At the r2SCAN meta-GGA level, K2GeI4 (I4/mmm) shows a bulk modulus B0 of 15 GPa. At the PET-OMat-S (machine-learned potential) level, tetragonal V-Mo compound VMo7 (P4/mmm) shows a bulk modulus B0 of 243 GPa. At the MACE-MPA-0 (machine-learned potential) level, trigonal Ag2Cr2TiSe6 (silver chromium titanium selenide) (P-31m) shows a bulk modulus B0 of 57 GPa. At the PET-OMat-S (machine-learned potential) level, triclinic LiBaSbICl5 (P1) shows a bulk modulus B0 of 20 GPa. At the GGA-PBEsol level, orthorhombic Cu2TeS (Cmc2_1) shows a bulk modulus B0 of 59 GPa. According to r2SCAN meta-GGA, rhombohedral SrCaNI (R-3m) has a bulk modulus B0 of 50 GPa. At the r2SCAN meta-GGA level, MgCdHgTe3 (C2221) shows a bulk modulus B0 of 39 GPa. According to SevenNet-0 (machine-learned potential), rhombohedral Mg-V-Co compound Mg3VCo4 (R-3m) has a bulk modulus B0 of 146 GPa. According to r2SCAN meta-GGA, trigonal Ta2CrGe3C6 (P3m1) has a bulk modulus B0 of 181 GPa. At the optB88-vdW level, orthorhombic PbZn2O3 (lead zinc oxide) (Immm) shows a bulk modulus B0 of 129 GPa. At the GGA-PBEsol level, hexagonal Cr-Mo-Pt compound CrMoPt6 (P-6m2) shows a bulk modulus B0 of 275 GPa. According to GFN1-xTB (tight binding), B3AlP3As (Pmm2) has a bulk modulus B0 of 127 GPa. According to rVV10, monoclinic ZrVS3Se (Pm) has a bulk modulus B0 of 38 GPa. According to r2SCAN meta-GGA, hexagonal Mn-Pb compound Mn3Pb (P6_3/mmc) (pressure: 2 GPa) has a bulk modulus B0 of 63 GPa. According to PET-MAD-S 1.6 (machine-learned potential), rhombohedral B7As3Sb4 (R3) has a bulk modulus B0 of 116 GPa. According to PET-OMat-S (machine-learned potential), tetragonal Ba4Zn6TlSiSn8 (I-42m) has a bulk modulus B0 of 40 GPa. According to SevenNet-l3i5 (machine-learned potential), monoclinic Li5AgSe4 (lithium silver selenide) (C2/m) has a bulk modulus B0 of 26 GPa. According to MACE-MPA-0 (machine-learned potential), tetragonal Co-Cu-Ag compound Co5Cu2Ag7 (P4/mmm) has a bulk modulus B0 of 118 GPa. At the MACE-MPA-0 (machine-learned potential) level, rhombohedral RuNi3GeSi3 (R3) shows a bulk modulus B0 of 180 GPa. At the SevenNet-0 (machine-learned potential) level, CaLaFe4Ge4 (P4/mmm) shows a bulk modulus B0 of 47 GPa. At the GGA-PBEsol level, PdPbF6 (R-3m) shows a bulk modulus B0 of 65 GPa. According to SevenNet-l3i5+D3(BJ) (machine-learned potential), tetragonal LaSrO2Br (I4mm) has a bulk modulus B0 of 40 GPa. At the MACE-MPA-0 (machine-learned potential) level, trigonal Sn6SSeTe4 (P-3m1) shows a bulk modulus B0 of 41 GPa. According to PET-OMat-S (machine-learned potential), orthorhombic W2ZrPd4Ge2Si2 (Immm) has a bulk modulus B0 of 176 GPa.